Simulation summary

We ran DFT (r2SCAN) on Mn₂Rh₃Ge (P6₃/mmc) (lattice parameters set to Mn₂Co₃Ge values) and found that its density of states N(E) averaged over approximately EF ± 0.4 eV is 0.749 states/eV per atom, its degree of spin polarisation around EF is -4.72 % and its maximum atom-resolved spin moment is 3.962 Bohr magnetons.